Computed values

* Mo(N(CH3)2)4 adsorbed on Mo(321) precovered with 3.0 N(CH3)2 per nm², lateral cell area: 1.67 nm²: r2SCAN+rVV10//rev-vdW-DF2 (remark: the same calculation in rev-vdW-DF2 missed its lab check on clean surfaces; an adsorbed state may be short-lived) change in adsorption energy relative to the clean surface (positive = weaker binding) 2.30 eV
* NH2NH adsorbed on the Ir(211) surface with 1.6 preadsorbed Cp ligands per nm², lateral cell area: 1.82 nm²: rev-vdW-DF2 (remark: this method missed its lab check on clean surfaces; the clean surface's cell may differ in width) change in adsorption energy relative to the clean surface (positive = weaker binding) 0.26 eV